Simulation summary

Formula & Symmetry & Case & Method & Result & measured \\
\hline
Hf$_{2}$ZrSi$_{2}$ & P4/mbm & - & r2SCAN meta-GGA & volumetric mass density 9.21 g/cm^3; energy relative to the most stable decomposition products 23 meV/atom; crystal binding energy relative to isolated atoms 6.40 eV atom⁻¹; D(E$_{F}$) 0.68 per eV per atom & - \\
CaPt$_{3}$ & Pm$\bar{3}$m & - & r2SCAN meta-GGA & ω$_{max}$(Γ) without LO-TO splitting 263 1/cm; frequency of the lowest-lying optical mode 118 1/cm; vibrational frequency of calcium moving in phase with its own copies 247.8 1/cm & - \\
SnS$_{2}$ & P4$_{2}$/nmc & - & r2SCAN+rVV10 & B$_{0}$ 30 GPa & SnS2 (berndtite, P-3m1): bulk modulus = 29 GPa (single crystal, isothermal, linear P-V fit to 5 GPa, static compression) \\
GaCr(BO$_{3}$)$_{2}$ & R$\bar{3}$ & - & r2SCAN+U & r2SCAN+U BTE phonon MFP at 50% thermal conductivity accumulation at 300 K 69.5 nm; 4-phonon to total scattering rate ratio τ$_{4ph}$⁻¹/τ$_{tot}$⁻¹ for heat-carrying modes (phonon BTE, r2SCAN+U, 300 K) 2.8 % & - \\
ilmenite-type NaNbO$_{3}$ & R$\bar{3}$ & temperature: 300, mass of: Na, mass: 6.9 & Boltzmann equation in the hybrid HSE06, with Na's mass set to 6.9 & off-diagonal share of the phonon thermal conductivity at 300 K in an HSE06 BTE calculation with the mass of one atomic species changed 6.94 %; proportion of heat-carrying phonon scattering due to 4-phonon interactions at 300 K (Peierls-Boltzmann equation, HSE06 hybrid functional, one element assigned a different mass) 6.4 %; MFP above which phonons carry half of the heat at 300 K (HSE06 Boltzmann transport, mass of one element altered) 22.8 nm; κ$_{L}$ along a at 300 K (HSE06 BTE, one element's mass changed) 6.98 W/mK; κ$_{L}$ along b at 300 K (BTE, HSE06, one element's mass modified) 6.98 W/mK; c-axis lattice thermal conductivity κ$_{l}$ at T = 300 K from Boltzmann transport with the HSE06 hybrid functional and a modified mass for one element 2.74 W/mK & - \\
Sc$_{2}$GaS & Cmcm & temperature: 300, grain: 1 & r2SCAN+rVV10 & Γ$_{4ph}$/Γ$_{total}$ of heat-carrying phonons at 300 K (r2SCAN, BTE) 10.4 %; phonon mean-free-path at a normalised accumulated thermal conductivity of 0.5 at 300 K (Peierls–Boltzmann equation, r²SCAN) 54.1 nm & - \\
OsGa3 & P42/mnm & - & first-order quasi-harmonic phonons in HSE06 (with r2SCAN's k-mesh correction) & HSE06 volume at 300 K including vibrational effects 17.94 Å3/atom; fraction of the positive expansion contribution compensated by NTE modes (mode Grüneisen parameter γ$_{i}$ < 0) at 300 K, calculated with HSE06 3 % & - \\
ScPt$_{2}$Al & Fm$\bar{3}$m & - & r2SCAN meta-GGA & volumetric mass density 12.00 g/cm^3; energy relative to the most stable decomposition products 82 meV/atom; crystal binding energy relative to isolated atoms 5.92 eV atom⁻¹; D(E$_{F}$) 0.42 per eV per atom & - \\
InAlSb2 & P-4m2 & - & r2SCAN+rVV10 & average volume per atom 31.8 Å3/atom & - \\
BiIn$_{3}$S$_{6}$ & P2$_{1}$/m & - & HSE06 hybrid DFT & calculated smallest direct gap 2.75 eV; volumetric mass density 4.48 g/cm^3; energy relative to the most stable decomposition products 24 meV/atom & - \\
Pd4Cu3Al2 & P-3m1 & (01-12) surface & r2SCAN meta-GGA & surface energy γ 1.70 J m⁻² & - \\
LuAlO3 & Pnma & - & r2SCAN meta-GGA & lattice thermal conductivity along the a axis at 300 K from the Boltzmann transport equation with r2SCAN 10.33 W/mK; BTE-calculated b-direction phonon thermal conductivity κ$_{ph}$ at 300 K in r2SCAN 11.50 W/mK; c-axis lattice thermal conductivity at 300 K from the Boltzmann transport equation with r2SCAN 11.42 W/mK; phonon mean-free-path at a normalised accumulated thermal conductivity of 0.5 at 300 K (Peierls–Boltzmann equation, r²SCAN) 85.2 nm; κ$_{L}$ (avg., isotopically pure, 300 K, r2SCAN-BTE) 11.12 W/mK; Γ$_{4ph}$/Γ$_{total}$ of heat-carrying phonons at 300 K (r2SCAN, BTE) 5.9 % & thermal conductivity = 11 W/(m K) (perovskite, single crystal, undoped, approximate literature average), thermal conductivity = 11 W/(m K) (perovskite, single crystal, 298 K, undoped, approximate average of literature data) \\